Calculated properties

Ca2GaSbO6 in C2/m was studied in SevenNet-0+D3(BJ) (machine-learned potential) (remark: without LO-TO splitting), where its highest optical phonon frequency at Γ equals 748 cm⁻¹.